{"compound": "gersdorffite-P213 (nickel arsenic sulfide)", "system": "neutral Ni antisite on the As site, 24-atom cell, from the pure elements", "method": "r2SCAN", "formation energy [eV]": 1.34}
{"compound": "Mo3NbSe6Te2", "space_group": "P3m1", "system": "neutral Mo antisite on the Se site (site 4 of 6), 36-atom cell, from the pure elements", "method": "r2SCAN+rVV10", "remark": "doubtful: the cells may differ in a second way, such as a distortion that only some of them made, so their differences needn't come from the stated change", "formation energy [eV]": 3.77}
{"compound": "Sc5RhAu4", "space_group": "P4/mmm", "system": "neutral Au vacancy (14-fold site), 40-atom cell, from the pure elements", "method": "PBEsol", "formation energy [eV]": 2.04}
{"compound": "HZn2BO4", "space_group": "P21", "system": "neutral Zn vacancy (site 2 of 2), 32-atom cell, from the pure elements", "method": "PBEsol", "formation energy [eV]": 6.05}
{"compound": "GaPt2Mg", "space_group": "I4/mmm", "system": "neutral Ga vacancy, 32-atom cell, from the pure elements", "method": "r2SCAN", "formation energy [eV]": 1.16}
{"compound": "Y5ScPt6", "space_group": "C2/m", "system": "neutral Pt vacancy (next to 6 Pt, 1 Sc and 7 Y), 24-atom cell, from the pure elements", "method": "r2SCAN", "formation energy [eV]": 2.14}
{"compound": "YScO2", "space_group": "R-3m", "system": "neutral O interstitial, 28-atom cell, from the pure elements", "method": "HSE06", "remark": "doubtful: it includes the strain energy of another functional's geometry", "formation energy [eV]": -6.02}
{"compound": "Hg2Ca", "space_group": "P6/mmm", "system": "neutral Ca vacancy, 36-atom cell, Hg-rich", "method": "HSE06", "remark": "doubtful: it includes the strain energy of another functional's geometry", "formation energy [eV]": 0.64}
{"compound": "Sn2V2S3Se5", "system": "neutral Se vacancy (site 1 of 5) in a sheet, 36-atom cell, from the pure elements", "method": "PBEsol", "formation energy [eV]": 0.90}
{"compound": "TaPtTe5", "space_group": "Cmcm", "system": "neutral H interstitial, 42-atom cell, from the pure elements", "method": "HSE06+D3(BJ)", "remark": "doubtful: it includes the strain energy of another functional's geometry", "formation energy [eV]": 0.72}
{"compound": "MnCr2WO8", "space_group": "Cmmm", "system": "neutral Cr vacancy, 24-atom cell, from the pure elements", "method": "HSE06", "remark": "not the ground state; doubtful: it includes the strain energy of another functional's geometry", "formation energy [eV]": 8.60}
{"compound": "HfTi3CN3", "space_group": "Amm2", "system": "neutral C vacancy, 32-atom cell, from the pure elements", "method": "r2SCAN", "formation energy [eV]": 1.86}